DFT results

At the v2-sregTM level, HgPbS2 [#156] (remark: doubtful) shows a directionally averaged hole effective mass (harmonic mean) of 0.350 m0. At the LAK level, AsCs3Ga3H3Sb2 [#146] (remark: doubtful) shows a directionally averaged hole effective mass (harmonic mean) of 0.151 m0.